At the harmonic transition-state theory on optB88-vdW//rev-vdW-DF2 level, the reaction O3* → O2* + O* on Ru(0001) precovered with 2.0 CH2CHCHCH2 per nm² (1.02 nm² cell) (remark: the same calculation in rev-vdW-DF2 missed its lab check on clean surfaces' barriers; an adsorbed state may be short-lived; no saddle, as the path falls straight to the products; may be too fast, as any rise to the separated fragments isn't counted; a reactant or product has no intact minimum; further bonds break past the saddle) shows a log10 of the reverse reaction rate per site in s⁻¹ at unit coverages and 300 °C of -12.3. At the harmonic transition-state theory on r2SCAN+rVV10//rev-vdW-DF2 level, the reaction SiH3CH3* → CH3* + SiH3* on Si-terminated NbSi2(10-12) precovered with 16.9 Nb per nm² (1.53 nm² cell) (remark: the same calculation in rev-vdW-DF2 missed its lab check on clean surfaces' barriers; the surface itself rearranges; the layer rearranges into a lower form than its reference; an adsorbed state may be short-lived; the layer is metastable; only an estimate, as no saddle converged; may be too fast, as any rise to the separated fragments isn't counted) shows a log10 of the reverse reaction rate per site in s⁻¹ at unit coverages and 300 °C of 4.8. At the harmonic transition-state theory on rev-vdW-DF2 level, the reaction SiH3CH3* → CH3* + SiH3* on Co/Si-terminated CoSi(100) precovered with 1.3 iPr-amd per nm² (1.56 nm² cell, iPr-amd: N,N'-diisopropylacetamidinate) (remark: this method missed its lab check on clean surfaces' barriers; the barrier may be too high, as the path starts above the reactants' lowest state) shows a log10 of the reverse reaction rate per site in s⁻¹ at unit coverages and 300 °C of 2.2 and a log10 of the reactive sticking coefficient at 300 °C, neglecting site blocking by the layer of -3.6. According to harmonic transition-state theory on r2SCAN+rVV10//rev-vdW-DF2, the elementary step CH$_{3}$CH$_{2}$I* → C$_{2}$H$_{5}$* + I* on Cl-covered Ir(111) with 7.8 preadsorbed Cl atoms per nm² (simulation cell of 1.03 nm² in the surface plane) (remark: the same calculation in rev-vdW-DF2 missed its lab check on clean surfaces' barriers; the layer rearranges into a higher form than its reference, and a lower one may exist; the barrier may be too high, as the path starts above the reactants' lowest state; the search may have missed a lower arrangement of the layer; a lower path, on which other bonds change too, may exist) has a log10 of the reverse reaction rate per site in s⁻¹ at unit coverages and 300 °C of -4.1.